| crystal | symmetry | case | method | result | expt. |
|---|---|---|---|---|---|
| TeBr2Cl2 | I-42m | - | r²SCAN+rVV10 with independent particles and HSE06's gap, at 589 nm | birefringence Δn at 589 nm for a photon energy below the direct gap 0.167; sub-direct-gap refractive index n(589 nm) 2.35 | - |
| Na$_{2}$Ra | P6$_{3}$/mmc | - | isotropic Eliashberg theory in PBEsol | superconducting critical temperature T$_{c}$ from the isotropic Eliashberg equations 0.0 K | - |
| MnF2 | Fm-3m | - | r2SCAN | calculated direct band gap 3.46 eV | MnF2 (rutile, P42/mnm): band gap = 9.0 eV |
| OsSbTe | P2$_{1}$/c | - | r2SCAN | enthalpy of formation -0.13 eV atom⁻¹ | - |
| LiB2N2I | Imm2 | - | rev-vdW-DF2 | enthalpy of formation -1.28 eV atom⁻¹ | - |
| AgGaSSe | I2$_{1}$2$_{1}$2$_{1}$ | - | a calculation of effective masses (r²SCAN on HSE06's structure, without spin-orbit coupling) | ⟨m$_{h}$*⟩ 0.93 m_0; electron effective mass for density of states calculations 0.14 m_0; smallest principal value of the conduction-band effective mass tensor 0.14 m_0; electron effective mass in the heaviest direction 0.16 m_0; energy of the next band above the CBM at the same k-point, relative to the CBM 1.83 eV; hole DOS mass 1.17 m_0 | - |
| B$_{2}$Cu$_{2}$Se$_{5}$Zn | C2 | - | the Wannier-Mott model (on r²SCAN's masses and permittivity) | Wannier-Mott exciton radius 38.8 Å; excitonic binding energy E$_{B}$ from the Mott–Wannier model 0.022 eV | - |
| Be$_{2}$CuPt | Fm$\bar{3}$m | - | isotropic Eliashberg theory in PBEsol | superconducting critical temperature T$_{c}$ from the isotropic Eliashberg equations 1.1 K | - |
| O$_{6}$SbSnY | P312 | - | DD-r²SCANH with spin-orbit coupling | calculated bandgap 6.44 eV | - |
| AsO$_{2}$ (arsenic dioxide) | C2/c | - | r²SCAN with independent particles and G0W0's gap, at long wavelengths | long-wavelength birefringence in the independent-particle approximation 0.160; zero-frequency IPA refractive index n(0) 2.13 | - |
| Te$_{2}$Tl | I4/mmm | wavelength: 633, thickness: 10 | r²SCAN+rVV10, from the optical spectrum | Drude plasma frequency 6.83 eV | - |
| AsPd$_{6}$Sb$_{2}$ | P$\bar{6}$2m | - | r2SCAN | ρ$_{calc}$ 10.37 g/cm³; decomposition energy ΔE$_{d}$ (compound minus competing phases) 46 meV atom⁻¹; atomization energy per atom 4.00 eV atom⁻¹; N(E$_{F}$) 0.57 per eV per atom | - |